Q: What does r2SCAN with HSE06 band edges give for the Ru_{i} defect in B-O5Ta2 in C2/c, No. 15 (remark: not converged with the cell's size; a lower state may be missing; less sure for a partly filled d or f shell; an unsure finite-size correction; the carriers may be the host's own; a charge may not be stable; the host's gap is unsure)?
A: The ε(6+/5+) − E_v is 0.36 eV and the E_c − ε(6+/5+) is 4.38 eV.

Task: estimate the DD-r2SCAN result for the Mn_{Ga} defect in AsGa (net spin 4 μB at charge 0 and 5 μB at charge -1) (remark: depends on the cell's size).
Answer: ε(0/1-) − E_v 0.20 eV and E_c − ε(0/1-) 1.15 eV
Measurements on AsGa (F-43m) find a defect level above the valence band of 0.11232 eV (for Mn, acceptor, infrared absorption) and a defect level above the valence band of 0.113 eV (for Mn, acceptor).

Task: estimate the hybrid DFT (HSE06) result for the Cu_{Zn}–H_{i} center in OZn (in its lowest form at each charge) (remark: not checked against measurements).
Answer: ε(1+/0) − E_v 1.72 eV, ∂(ε(+1/0) − E_VBM)/∂P -8 meV/GPa and rate of change with pressure of E_C − E_T for the (+1/0) level 24 meV/GPa

Q: What does r2SCAN with HSE06 band edges give for the Bi_{Zr} defect in triclinic HfO4Zr in P-1, No. 2 (an ordered alloy) (remark: spin-orbit coupling matters here, and is left out; the host's gap may be too narrow; this method missed its lab check)?
A: The ε(1+/1-) − E_v is 1.94 eV and the E_c − ε(1+/1-) is 3.44 eV.

Q: What does r2SCAN with HSE06 band edges + a polaron self-interaction correction give for C on Hf's site in HfO2 in Pca21 (remark: the host's gap may be too narrow; the carriers probably lie mostly on the host's atoms)?
A: The ε(1+/0) − E_v is 1.05 eV and the E_c − ε(1+/0) is 5.04 eV.

Task: estimate the DD-RSH-CAM result for Zn on Si's site in 3C-SiC in F-43m (remark: a charge may not be stable).
Answer: ε(1+/0) − E_v 0.48 eV, E_c − ε(1+/0) 1.96 eV, ε(0/1-) − E_v 0.97 eV, E_c − ε(0/1-) 1.47 eV, ε(1-/2-) − E_v 1.51 eV and E_c − ε(1-/2-) 0.93 eV

Task: estimate the HISS result for N on O's site next to a vacancy of O in InGaZnO4 in P2/m (with its cations ordered, on the O site with 2 Ga + 2 Zn neighbours at a mean 1.99 Å and the O site with 2 Ga + 2 Zn neighbours at a mean 2.03 Å, net spin 1 μB at charge 0 and 0 μB at charge -1) (remark: one charge is never the lowest (negative U); this method missed its lab check).
Answer: ε(0/1-) − E_v 3.50 eV and E_c − ε(0/1-) 0.54 eV

Task: estimate the HSE06 on r2SCAN geometries result for an extra Mo atom in amorphous Zr2Al2O7 (mean over cells' lowest sites) (remark: not checked against measurements; a learned potential made the glass).
Answer: ε(6+/5+) − E_v 0.99 eV, ε(5+/4+) − E_v 1.59 eV, ε(4+/3+) − E_v 2.46 eV and ε(3+/2+) − E_v 3.75 eV

Q: What does r2SCAN+rVV10 give for Zn substituting for Sn in free-standing monolayer 1T-SnSe2 (remark: a shallow level, mostly set by the cell's size; depends on the cell's size; the same atoms are lower as another defect; such values missed their lab check)?
A: The ε(2+/1+) − E_v is 0.19 eV, the E_c − ε(2+/1+) is 0.91 eV and the (+2/+1) charge transition level relative to the vacuum level is -6.15 eV.

Q: What does hybrid DFT (HSE06) give for the P_{O} defect in cubic O3Y2 in Ia-3, No. 206 (remark: an unsure finite-size correction; the host's gap may be too narrow; not checked against measurements)?
A: The ε(5+/1+) − E_v is 2.48 eV and the E_c − ε(5+/1+) is 3.17 eV.

Q: What does DFT (r2SCAN) give for N on Si's site in diamond cubic Si in Fd-3m (in its lowest form at each charge)?
A: The ε(0/1-) − E_v is 0.67 eV, the ∂(ε(0/-1) − E_VBM)/∂P is -17 meV/GPa and the rate of change with pressure of E_C − E_T for the (0/-1) level is -1 meV/GPa.

Task: estimate the hybrid DFT (HSE06) result for O_Se + V_Se (same atomic plane) in a free-standing 2H-WSe2 ML (remark: such values missed their lab check).
Answer: ε(0/1-) − E_v 1.65 eV, E_c − ε(0/1-) 0.42 eV and (0/-1) charge transition level relative to the vacuum level -3.82 eV

Task: estimate the r2SCAN+rVV10+SOC result for Cl substituting for S in an isolated 2H-MoS2 monolayer biaxially stretched by 2% (remark: such values missed their lab check).
Answer: ε(1+/0) − E_v 0.83 eV, E_c − ε(1+/0) 0.46 eV and (+1/0) charge transition level relative to the vacuum level -5.19 eV

Q: What does rev-vdW-DF2 give for S on Sn's site in free-standing monolayer SnS (puckered) (remark: one charge is never the lowest in HSE06 (negative U); such values missed their lab check)?
A: The ε(2+/1+) − E_v is -0.41 eV, the E_c − ε(2+/1+) is 1.92 eV and the (+2/+1) charge transition level relative to the vacuum level is -5.20 eV.

Task: estimate the DFT (r2SCAN) result for oxygen interstitial defect in a-In-Ga-O, In/Ga = 3/1 (at a site where it rests at charge 0 as a peroxide ion, with O bonded to In at 2.20 Å, In at 2.24 Å, and O bonded to Ga at 1.89 Å, In at 2.14 Å) (remark: a learned potential made the glass; not checked against measurements, and a related check on crystals missed; one site in one model).
Answer: ε(0/2-) − E_v 0.84 eV

Task: estimate the HSE06 on r2SCAN geometries result for an extra Bi atom in amorphous Si3N4 (mean over cells' lowest sites) (remark: not checked against measurements; a learned potential made the glass; the guest binds to a flaw of the glass in some cells).
Answer: ε(3+/2+) − E_v 1.51 eV, ε(2+/1+) − E_v 1.74 eV and ε(1+/1-) − E_v 2.54 eV

Task: estimate the DD-RSH-CAM result for the Si_{B} defect in h-BN (remark: this method missed its lab check).
Answer: ε(1+/0) − E_v 4.35 eV, E_c − ε(1+/0) 2.38 eV, ε(0/1-) − E_v 4.62 eV and E_c − ε(0/1-) 2.11 eV
When BN (h-BN, P63/mmc) is measured, the defect level below the conduction band is 1.2 eV (film, for Si, donor, approximate, measured above 700 K, temperature-dependent resistivity). When BN (hexagonal, P63/mmc) is measured, the defect level below the conduction band is 1.2 eV (film, for Si, donor, measured above 700 K, temperature-dependent resistivity).

Task: estimate the G0W0@r2SCAN + r2SCAN relaxation energies result for Gd on C's site in C in Fd-3m (remark: not converged with the cell's size; the host's gap may be too narrow; not checked against measurements; 4f levels left out).
Answer: ε(1+/0) − E_v 1.46 eV and ε(0/1-) − E_v 2.64 eV

Q: What does DD-RSH-CAM give for the Cl_{i} defect in tetragonal HfO4Si in I4_1/amd, No. 141 (remark: a lower state may be missing; an unsure finite-size correction; the carriers may be the host's own; a charge may not be stable; this method missed its lab check)?
A: The ε(5+/4+) − E_v is 0.98 eV and the E_c − ε(5+/4+) is 7.88 eV.

Q: What does r2SCAN+rVV10+SOC give for C at the Se site of monolayer SnSe in its puckered, phosphorene-type phase (free-standing) (remark: an unsure charge correction; such values missed their lab check)?
A: The ε(2+/0) − E_v is -0.18 eV, the E_c − ε(2+/0) is 1.48 eV, the (+2/0) charge transition level relative to the vacuum level is -4.83 eV, the ε(0/2-) − E_v is 0.71 eV, the E_c − ε(0/2-) is 0.59 eV and the (0/-2) charge transition level relative to the vacuum level is -3.93 eV.

Task: estimate the r2SCAN with HSE06 band edges result for the W_{i} defect in A-La2O3 (remark: a lower state may be missing; spin-orbit coupling matters here, and is left out; less sure for a partly filled d or f shell; r2SCAN misplaces the host's 4f levels; an unsure finite-size correction; the host's gap may be too narrow).
Answer: ε(6+/4+) − E_v 2.32 eV, E_c − ε(6+/4+) 2.97 eV, ε(4+/2+) − E_v 2.90 eV and E_c − ε(4+/2+) 2.38 eV

Task: estimate the hybrid DFT (HSE06) result for the Ta_{Ge} defect in α-GeTe in R3m, No. 160 (remark: spin-orbit coupling matters here, and is left out; less sure for a partly filled d or f shell; a charge may not be stable; this method missed its lab check).
Answer: ε(3+/1+) − E_v 0.13 eV and E_c − ε(3+/1+) 0.60 eV

Q: What does DD-RSH-CAM give for interstitial C in CaF2 in Fm-3m (remark: a lower state may be missing; the host's gap may be too wide; this method missed its lab check)?
A: The ε(3-/4-) − E_v is 12.83 eV and the E_c − ε(3-/4-) is 0.52 eV.

Task: estimate the DD-RSH-CAM result for the Al_{i} defect in FeSi-type RuSi in P2_13, No. 198 (remark: an unsure finite-size correction; a lower state may be missing; spin-orbit coupling matters here, and is left out; a charge may not be stable; this method missed its lab check).
Answer: ε(3+/2+) − E_v 0.12 eV and E_c − ε(3+/2+) 0.34 eV

Task: estimate the rev-vdW-DF2 result for Sn vacancy (V_Sn) in an unsupported SnO monolayer (remark: the same atoms are lower as another defect; an unsure charge correction; such values missed their lab check).
Answer: ε(2+/1+) − E_v -0.65 eV, E_c − ε(2+/1+) 3.70 eV and (+2/+1) charge transition level relative to the vacuum level -6.23 eV

Q: What does HSE06 + a hydrogenic model with r2SCAN's band mass give for the Hf_{Zn} defect in tetragonal O4SnZn2 in P4_122, No. 91 (on the 4a site with 6 O neighbours at a mean 2.13 Å) (remark: spin-orbit coupling matters here, and is left out; less sure for a partly filled d or f shell; the host's gap may be too narrow)?
A: The ε(2+/1+) − E_v is 3.22 eV, the E_c − ε(2+/1+) is 0.11 eV, the ε(1+/0) − E_v is 3.30 eV and the E_c − ε(1+/0) is 0.03 eV.

Task: estimate the r2SCAN with HSE06 band edges result for the Re_{Si} defect in orthorhombic N2OSi2 in Cmc2_1, No. 36 (remark: spin-orbit coupling matters here, and is left out; less sure for a partly filled d or f shell; the host's gap may be too narrow).
Answer: ε(2+/1+) − E_v 1.06 eV, E_c − ε(2+/1+) 5.56 eV, ε(1+/0) − E_v 2.86 eV, E_c − ε(1+/0) 3.76 eV, ε(0/2-) − E_v 4.55 eV and E_c − ε(0/2-) 2.06 eV

Q: What does hybrid DFT (HSE06) give for a divacancy formed by removing two neighbouring Te atoms from the same plane of a free-standing 2H-MoTe2 monolayer (remark: a charge is only barely stable; such values missed their lab check)?
A: The ε(1+/0) − E_v is 0.04 eV, the E_c − ε(1+/0) is 1.53 eV and the (+1/0) charge transition level relative to the vacuum level is -5.18 eV.

Q: What does hybrid DFT (HSE06) give for the Mg_{Ge} defect in tetragonal GeSi3 in P-4m2, No. 115 (an ordered alloy) (remark: may be too deep; a charge may not be stable; this method missed its lab check)?
A: The ε(1-/2-) − E_v is 0.67 eV and the E_c − ε(1-/2-) is 0.25 eV.

Q: What does hybrid DFT (HSE06) give for the Si_{Ta} defect in ferroelectric LiO3Ta in R3c, No. 161 (remark: the host's gap is unsure; not checked against measurements)?
A: The ε(3+/1-) − E_v is 1.61 eV and the E_c − ε(3+/1-) is 3.87 eV.

Task: estimate the r2SCAN with HSE06 band edges result for the W_{i} defect in cassiterite (O2Sn) (remark: a lower state may be missing; spin-orbit coupling matters here, and is left out; less sure for a partly filled d or f shell; an unsure finite-size correction; the host's gap may be too narrow; the guest may have taken a host atom's site).
Answer: ε(6+/4+) − E_v 1.09 eV and E_c − ε(6+/4+) 1.76 eV

Task: estimate the rev-vdW-DF2 result for an adatom of Ti on free-standing monolayer 1T-PtS2 (remark: the same atoms are lower as another defect; one charge is never the lowest in HSE06 (negative U); such values missed their lab check).
Answer: ε(1+/0) − E_v 0.15 eV, E_c − ε(1+/0) 1.61 eV and (+1/0) charge transition level relative to the vacuum level -6.41 eV